Calculated properties

According to PET-OMAD-S+D3(BJ) (machine-learned potential), SnGeO4 (space group I4_1md) has a ΔE_mix vs. P42/mnm GeO2 and P42/mnm SnO2 of 43.54 meV atom⁻¹. According to PET-OMAD-S+D3(BJ) (machine-learned potential), SnGe3O8 (space group Immm) has a ΔE_mix vs. P42/mnm GeO2 and P42/mnm SnO2 of 37.23 meV atom⁻¹.